{"compound": "SrLaCo2N2", "space_group": "P42/nnm, no. 134", "method": "r²SCAN", "formation energy [eV atom⁻¹]": -0.70}
{"compound": "Ru2TaGe", "space_group": "I4/mmm, no. 139", "method": "r²SCAN", "average volume per atom [Å³ per atom]": 14.7}
{"compound": "Hf3Re2In", "space_group": "P4/mmm, no. 123", "system": "interstitial oxygen atom", "method": "r²SCAN", "binding energy of a single interstitial O atom [eV]": 3.49, "volume occupied by a single inserted O atom [Å³]": 5.2, "net cell magnetic moment change ΔM for one added O atom [μ_B]": 0.00}
{"compound": "Rb2MgZn2Si2H10", "space_group": "P-1, no. 2", "method": "r²SCAN", "formation energy [eV atom⁻¹]": -0.12}
{"compound": "Zn7In2As2Se7", "space_group": "F222, no. 22", "method": "r²SCAN", "calculated smallest direct band-gap energy E_g,dir [eV]": 1.29}
{"compound": "Rb3CuSi4", "space_group": "Pmmn", "method": "r²SCAN", "total magnetic moment per atom [μ_B/atom]": 0.00}
{"compound": "Li3Ga2N3(21-30) slab", "space_group": "P63mc, no. 186", "method": "r²SCAN", "specific surface energy [J m⁻²]": 1.16}
{"compound": "Ge15P8Te4", "space_group": "Pm-3n, no. 223", "method": "r2SCAN+rVV10", "density ρ [g/cm³]": 5.55, "formation energy with respect to competing phases [meV atom⁻¹]": 35, "E_coh per atom [eV atom⁻¹]": 3.68}
{"compound": "Ta3V2B12", "space_group": "P6/mmm, no. 191", "method": "r²SCAN", "total magnetic moment per atom [μ_B/atom]": 0.00}
{"compound": "Na2PtSi", "space_group": "I4/mmm, no. 139", "method": "r2SCAN+rVV10", "remark": "the magnetic order is undecided", "total magnetic moment per atom [μ_B/atom]": 0.04}
{"compound": "Ni2BeAl", "space_group": "Fm-3m", "method": "r²SCAN", "shear modulus [GPa]": 56, "Young's modulus of elasticity [GPa]": 152}
{"compound": "Li2CdSiSe4", "space_group": "Pmn21", "system": "(010) surface, against: water", "method": "band alignment (HSE06, as a correction to r2SCAN+rVV10)", "CBM energy above the H⁺/H₂ level at pH 7 (HSE06) [eV]": 0.89, "band-edge overpotential for oxygen evolution χ(O₂) at pH 7 (HSE06) [eV]": 1.05, "limiting overpotential available for splitting neutral water on the most stable crystal face at the HSE06 level [eV]": 0.89}
{"compound": "Li12Mg3Hf2Zr7N18(0 1 0) slab", "space_group": "C2/m, no. 12", "method": "r²SCAN", "specific surface energy [J m⁻²]": 2.16}
{"compound": "Li2Mo3S4", "space_group": "P1, no. 1", "method": "r²SCAN", "total magnetic moment per atom [μ_B/atom]": 0.00}
{"compound": "La4Cu2Te3", "space_group": "Cmc21, no. 36", "method": "r²SCAN", "formation energy [eV atom⁻¹]": -1.27}
{"compound": "Li8Sr3Ca3Si4N12", "space_group": "P2, no. 3", "method": "HSE06", "calculated smallest direct band-gap energy E_g,dir [eV]": 3.42, "calculated E_g (with SOC) [eV]": 3.36}
{"compound": "BaNi7Sn12", "space_group": "Im-3", "method": "r²SCAN", "formation energy [eV atom⁻¹]": -0.05}
{"compound": "Ba2Pd5Ge4", "space_group": "Cmce, no. 64", "method": "r²SCAN", "density ρ [g/cm³]": 7.84, "formation energy with respect to competing phases [meV atom⁻¹]": -6, "E_coh per atom [eV atom⁻¹]": 4.35, "N(E_F) [per eV per atom]": 0.37}
{"compound": "HfNb15V15WO80", "space_group": "Pm, no. 6", "method": "HSE06", "calculated bandgap [eV]": 3.23}
{"compound": "Mg4Co2TiO8(1 1 0) slab", "space_group": "I4/mmm, no. 139", "method": "r²SCAN", "specific surface energy [J m⁻²]": 0.98}
{"compound": "PbLa2S4", "space_group": "I-42d, no. 122", "method": "r²SCAN", "bulk modulus [GPa]": 68}
{"compound": "Sc2Fe3Co", "space_group": "R-3m", "method": "r²SCAN", "bulk modulus [GPa]": 127}
{"compound": "HfZr4Ge3(4 1 1) slab", "space_group": "I4/mcm, no. 140", "method": "r²SCAN", "specific surface energy [J m⁻²]": 1.85}
{"compound": "Mn2CrSbO6", "space_group": "P-1", "system": "(10-1) surface", "method": "r2SCAN+U", "specific surface energy [J m⁻²]": 0.78}
{"compound": "ZnInGa2AsS4", "space_group": "P1", "method": "r2SCAN+rVV10", "total magnetic moment per atom [μ_B/atom]": 0.00}
{"compound": "Hf2TaSe6(0001) slab", "space_group": "P-31m, no. 162", "method": "r2SCAN+rVV10", "work function φ [eV]": 5.02}
{"compound": "GdMgSn(1 1 4) slab", "space_group": "I4/mmm, no. 139", "method": "r²SCAN", "specific surface energy [J m⁻²]": 1.01}
{"compound": "Pb2SiO5", "space_group": "C2/c, no. 15", "method": "HSE06", "calculated smallest direct band-gap energy E_g,dir [eV]": 2.90}
{"compound": "Ca3Hf5O3N5", "space_group": "P4/mmm, no. 123", "method": "r²SCAN", "bulk modulus [GPa]": 195}
{"compound": "Zn23Be8PtTe32(1 1 0) slab", "space_group": "P-42m, no. 111", "method": "r²SCAN", "specific surface energy [J m⁻²]": 0.33}
{"compound": "Ce4C3N", "space_group": "Pm-3m, no. 221", "method": "r²SCAN", "total magnetic moment per atom [μ_B/atom]": 0.00}
{"compound": "HfTe5", "space_group": "Cmcm", "method": "r2SCAN+rVV10", "formation energy [eV atom⁻¹]": -0.50}